Calculated properties

Q: What does an optimally tuned hybrid (PBE-based) give for Ga2SiTe (space group I-42d, tetragonal)?
A: The tuned share of exact exchange at short range is 23.1 % and the spread of the Wannier function that it's tuned on is 2.73 Å².